Calculated properties

orthorhombic PdNi$_{5}$ in Cmmm, no. 65
functional: PBEsol
density of states within about 0.2 eV of the Fermi level: 1.629 states/eV per atom
spin polarisation near the Fermi level: -79.85 %
largest spin moment on one atom: 0.702 μB

In3AlSb2As2 in R3m
functional: PBEsol
density of states within about 0.2 eV of the Fermi level: 0.039 states/eV per atom

tetragonal Pt$_{2}$Au in I4/mmm, no. 139, using the Pt$_{2}$Pd cell parameters
functional: HISS
density of states within about 0.2 eV of the Fermi level: 0.762 states/eV per atom
mean Fermi velocity: 5.696 10⁵ m/s

MoNbAl2 in P4/mmm
functional: HSE06
density of states within about 0.2 eV of the Fermi level: 0.496 states/eV per atom
mean Fermi velocity: 6.244 10⁵ m/s

tetragonal AuAgSn in P4/nmm, no. 129
functional: HSEsol
density of states within about 0.2 eV of the Fermi level: 0.280 states/eV per atom

VIr2Zn in P4/mmm
functional: HSE06
density of states within about 0.2 eV of the Fermi level: 0.519 states/eV per atom
mean Fermi velocity: 5.974 10⁵ m/s

tetragonal Zr$_{2}$IrPtCu$_{2}$Al$_{2}$ in P$\bar{4}$m2, no. 115
functional: PBEsol
density of states within about 0.2 eV of the Fermi level: 0.564 states/eV per atom

rhombohedral Zr$_{2}$W$_{3}$Al in R$\bar{3}$m, no. 166
functional: r²SCAN
density of states within about 0.2 eV of the Fermi level: 0.928 states/eV per atom
Drude plasma energy (mean over directions): 4.825 eV
Drude plasma energy (in the basal plane): 5.056 eV
Drude plasma energy (along c): 4.325 eV
resistivity times mean free path, ρλ (mean over directions): 9.393 10⁻¹⁶ Ω m²
resistivity times mean free path, ρλ (in the basal plane): 8.665 10⁻¹⁶ Ω m²

tetragonal LaScIn in P4/nmm, no. 129
functional: HSE06
density of states within about 0.2 eV of the Fermi level: 1.195 states/eV per atom

Nb2VAu in Ama2
functional: r²SCAN
density of states within about 0.2 eV of the Fermi level: 0.923 states/eV per atom
spin polarisation near the Fermi level: 32.92 %
largest spin moment on one atom: 1.367 μB

tetragonal RuPb$_{2}$ in I4/mcm, no. 140
functional: r2SCAN+SOC
density of states within about 0.2 eV of the Fermi level: 0.829 states/eV per atom

In2GaAs2Sb in P3m1, +0.8% uniaxial strain along [0001]
functional: HSE12
density of states within about 0.2 eV of the Fermi level: 0.029 states/eV per atom